Simulation summary

rev-vdW-DF2 predicts that Nb substituting for Mo next to O substituting for Se in free-standing single-layer 2H-MoSe₂ (remark: a lower bound, as the guest's own compounds aren't counted; not checked against measurements) has a formation energy when neutral (Mo-rich, with Nb from bcc Nb and O from O2 gas) of -3.19 eV and a formation energy when neutral (Se-rich, with Nb from bcc Nb and O from O2 gas) of -4.11 eV.
rev-vdW-DF2 gives H interstitial within a freestanding 1T-PtS₂ monolayer (remark: the same atoms are lower as another defect; not checked against measurements) a formation energy when neutral (from H2 gas) of 2.71 eV.
r²SCAN+rVV10 gives Pb on Te's site in free-standing monolayer 2H-MoTe2 (remark: a lower bound, as the guest's own compounds aren't counted; not checked against measurements) a formation energy when neutral (Mo-rich, with Pb from fcc Pb) of 1.71 eV and a formation energy when neutral (Te-rich, with Pb from fcc Pb) of 2.04 eV.
rev-vdW-DF2 gives Co substituting for W next to O substituting for Se in free-standing single-layer 2H-WSe₂ (remark: a lower bound, as the guest's own compounds aren't counted; not checked against measurements) a formation energy when neutral (W-rich, with Co from hcp Co and O from O2 gas) of 0.09 eV and a formation energy when neutral (Se-rich, with Co from hcp Co and O from O2 gas) of -0.65 eV.
r²SCAN+rVV10 gives an adatom of Cl on free-standing monolayer MoS2 (2H) under 2% biaxial compression (remark: not checked against measurements) a formation energy when neutral (from Cl2 gas) of 0.46 eV.
HSE06 predicts that P on N's site beside a vacancy of N in free-standing monolayer h-BN (remark: depends on the cell's size; not checked against measurements) has a formation energy when neutral (from black P and N2 gas) of 10.79 eV.
r²SCAN+rVV10 predicts that V_S–Te_S vacancy–substitution complex, coplanar, in isolated monolayer 2H-WS₂ (remark: a lower bound, as the guest's own compounds aren't counted; not checked against measurements) has a formation energy when neutral (W-rich, with Te from solid Te) of 1.86 eV and a formation energy when neutral (S-rich, with Te from solid Te) of 4.41 eV.
HSE06 gives In_S point defect in suspended monolayer 1T-HfS₂ (remark: depends on the cell's size; not checked against measurements) a formation energy when neutral (from solid In and α-S) of 4.23 eV.